Calculated properties

Calculations on the Li-Hf pair (Li$_{Ga}$–Hf$_{Ga}$) in monoclinic Ga$_2$O$_3$ (charge -1, on the Ga site with 6 O at 1.94 to 2.07 Å) with r2SCAN yield a Bader charge of O (one atom 1.3 Å from the defect's centre) of -1.28 e, a Bader charge of O (one atom 1.6 Å from the defect's centre) of -1.32 e, a Bader charge of O (one atom 2.4 Å from the defect's centre) of -1.30 e, a Bader charge of O (one atom 2.5 Å from the defect's centre) of -1.31 e, a Bader charge of O (one atom 2.6 Å from the defect's centre) of -1.32 e and a Bader charge of O (one atom 2.7 Å from the defect's centre) of -1.34 e.
Calculations on a surface O atom (bonded to 2 H and 2 La; donating an H bond to O; 0.1 Å above the adsorbate-free surface's top heavy atom) beside reacted SiMe3Cl (split into C3H9Si (on O) and Cl (on La)) on hydroxyl-terminated hexagonal La$_2$O$_3$(0001) with a surface OH density of 10.0 nm⁻² (coverage 0.83 per nm²) with r2SCAN on r2SCAN+rVV10 geometries (remark: one of several forms of this termination; the surface is metastable, as it has a lower form; other products may be lower) yield a Bader charge of O (ground state) of -1.38 e.
Calculations on a surface O atom (bonded to 3 Hf; 3.9 Å below the adsorbate-free surface's top heavy atom) beside reacted SiH3Cl (split into SiH3 (on O) and Cl (on Hf)) on a-HfO$_2$ (6.7 OH/nm²) (coverage 0.84 per nm²) with r2SCAN on r2SCAN+rVV10 geometries (remark: one small patch, and a learned potential made the glass; other products may be lower) yield a Bader charge of O (ground state) of -1.27 e and a Bader charge of O (with the core hole, counting its charge) of -0.78 e.
Calculations on a surface O atom (bonded to Ga and Zn, and to Ta of the adsorbate; 0.9 Å below the adsorbate-free surface's top heavy atom) beside the adsorbed product of the step O-Ta(NtBu)(NEt2)2* + H2O → O-Ta(NtBu)(NEt2)(OH)* + HNEt2 (earlier: Ta(NtBu)(NEt2)3 binds at O-H and loses NEt2 as HNEt2) on amorphous InGaZnO4 with 6.9 OH per nm² (coverage 0.86 per nm²) with r2SCAN on r2SCAN+rVV10 geometries (remark: one small patch, and a learned potential made the glass; the surface is metastable, as it has a lower form; the product may have lower forms) yield a Bader charge of O (ground state) of -1.26 e and a Bader charge of O (with the core hole, counting its charge) of -0.77 e.